We ran PBE on orthorhombic HfNb3N4(100) surface (space group Imm2) (4.5 Å film) and found that its mean distance to the closest neighbouring atom is 2.045 angstrom, its slab thickness d between the centres of the outermost atoms is 2.950 angstrom and its separation of the closest pair of atoms is 1.995 angstrom.
When a gallium dopant on a tin site in orthorhombic SnO (space group Pmmn) (under -1.6% of biaxial strain in the (100) plane, 6.25% Ga) is calculated with rev-vdW-DF2, the density of states within about 0.4 eV of the Fermi energy is 0.097 states/eV per atom.
When a neutral aluminum self-interstitial in orthorhombic CdInAlO4 (space group Imma) (28-atom cell, from the pure elements) is calculated with LAK (remark: doubtful: it includes the strain energy of another functional's geometry), the formation energy is 2.62 eV.
When cubic ZrSiO4(110) surface (space group F-43m) (11.7 Å film) is calculated with HSE06@PBE, the E_vac − E_CBM is 3.84 eV.